According to LAK on r2SCAN geometries, a Zn atom (bonded to 4 O; 2.56 Å from the defect) at interstitial H (charge -1; as a hydroxyl; nearest metals Zn at 2.3 Å, Zn at 2.4 Å, Zn at 2.6 Å, Ga at 2.6 Å and Zn at 2.6 Å) in amorphous GaZnO_x (Ga/Zn = 1/5) (remark: such values missed their lab check; a learned potential made the glass; metals trap two of the electrons, and in HSE06 such forms are almost never as stable as charge +1; includes a lasting rearrangement of the glass) has a ⁶⁷Zn C_Q of 21.6 MHz.